Calculated properties

crystal & space group & functional & remark & excess enthalpy over a mechanical mixture of Fd-3m YbCu2 and Fd-3m GdCu2 [meV atom⁻¹] \\
\hline
tetragonal YbGdCu4 & I-4m2, tetragonal & PBEsol & doubtful: the reference from which the result counts may be unsound & -8.070 \\